First-principles data

According to GGA-PBEsol, PbCd2S3 in Cmmm (on the lattice of BaCd2S3) has a near-Fermi-level density of states (DOS, window half-width ≈ 0.2 eV) of 0.115 states/eV per atom. According to rVV10, TiWO5 in I4mm (at 12 GPa) has a calculated bandgap energy of 1.02 eV.